Calculated properties

Crystal  Symmetry  Case  Functional  Remark  Isotropic ²⁹Si hyperfine coupling a [MHz]  Axial ²⁹Si hyperfine coupling b (A∥ = a + 2b) [MHz]
4H-carborundum  -  Cl_C–Hᵢ complex, 4H polytype, charge +1, spin 1/2, on the quasi-cubic site of C, about C1 symmetry, nucleus: Si with 4 C at 1.89 to 1.90 Å and 1 Si at 2.61 Å, 2.61 Å from the atom with the most spin  PBEsol on HSE06 geometries  the isotropic part lacks core polarization  -32.1  -2.19
α-quartz SiO2  P3221  C on Si's site next to interstitial O, charge -1, spin 1/2, about C1 symmetry, nucleus: Si with 4 O at 1.58 to 1.63 Å, 3.59 Å from the atom with the most spin  DD-PBE0 on HSE06 geometries  this charge is never the stable one; the isotropic part lacks core polarization  1.21  0.29
diamond cubic Si  Fd-3m  vacancy of Si next to interstitial H, charge -1, spin 1, about C3v symmetry, nucleus: Si with 4 Si at 2.36 Å, 3.95 Å from the atom with the most spin, mean of 3 alike  r²SCAN on HSE06 geometries  the ground state is unsure; the isotropic part lacks core polarization  -10.6  -1.56
β-trisilicon tetranitride  -  Pt_Si defect, charge -3, spin 1/2, about C1 symmetry, nucleus: Si with 4 N at 1.70 to 1.76 Å, 2.84 Å from the atom with the most spin  PBEsol on HSE06 geometries  the isotropic part lacks core polarization  3.71  -0.61
Si2N2O  Cmc21  Cu on Si's site, charge -2, spin 1/2, about C1 symmetry, nucleus: Si with 1 O at 1.64 Å and 3 N at 1.65 to 1.74 Å, 2.93 Å from the atom with the most spin  PBEsol on HSE06 geometries  the isotropic part lacks core polarization  5.36  0.60